Calculations on MgNa2Se2 (Pbcn) with r2SCAN yield a mean atomic volume of 25.9 Å^3/atom.
With r2SCAN, we obtain for Al2Au2Ca (P4/nmm) a net spin moment of 0.00 Bohr magnetons per atom.
Calculations on Na6CaSeS3 (P63mc) with r2SCAN yield a mean atomic volume of 24.7 Å^3/atom.
Calculations on Ir4CoRe (Amm2) with r2SCAN yield a G-modulus of 164.6 GPa and a Young's modulus E of 427 GPa.
Calculations on Co5Y (P6/mmm) with r2SCAN yield a volumetric mass density of 7.72 g/cm^3, a cohesive energy per atom of 4.70 eV per atom and a N(EF) of 1.353 per eV per atom. Experiment gives it a density of 7.69 g/cm³ (approximate).
With r2SCAN, we obtain for Mn6FeCo3 (P4/nmm) a volumetric mass density of 7.37 g/cm^3, a cohesive energy per atom of 3.98 eV per atom and a N(EF) of 0.20 per eV per atom.
With r2SCAN+rVV10, we obtain for CoICl (Cc) a volumetric mass density of 4.10 g/cm^3, an energy above the lowest-energy combination of other phases of 45 meV per atom and a cohesive energy per atom of 3.21 eV per atom.
Calculations on TiNi2ZnSb2 (R3m) with r2SCAN yield a mean atomic volume of 17.1 Å^3/atom.
Calculations on ZnBaF4 (Cmc2_1) with HSE06 yield a calculated minimum direct band gap of 7.16 eV.
With r2SCAN+U+rVV10, we obtain for Mn(OH)3 (P1) a maximum local magnetic moment of 4.07 μ_B, a net magnetization of 0.90 T and an energy by which FM order is favored over the best competing order of 15 meV per magnetic atom.
With r2SCAN, we obtain for Ni9Ca5Si4 (R-3m) a net spin moment of 0.00 Bohr magnetons per atom.
With r2SCAN+rVV10, we obtain for Cs2AcBr5 (C2/c) a volumetric mass density of 4.45 g/cm^3, an energy above the lowest-energy combination of other phases of 40 meV per atom and a cohesive energy per atom of 3.81 eV per atom.